Computed values

Y2Ni3SbCl (space group R3m) was studied in LDA, where its density of states within about 0.2 eV of the Fermi energy equals 0.689 states/eV per atom.

EuAuCd (space group Pnma, no. 62) was studied in PBE+U, where its ΔHf equals -0.62 eV per atom.

LiMn2BiO4 (space group P4/nmm, no. 129) was studied in PBE+U, where its total magnetic moment per atom equals 0.00 μB/atom.

ordered HgSe0.5Te0.5 (space group P3m1, no. 156) (+1.2% uniaxial deformation along [11-20]) was studied in PBEsol, where its V/N equals 31.9 Å³ per atom.